Simulation summary

Within HSEsol, MgCdSiS4 (space group I-4) is found to have an average volume per atom of 22.2 Å³ per atom.
Fe3HfIrSc (space group P6_3mc) was studied in DFT (PBE), where its ΔEf equals -0.49 eV per atom.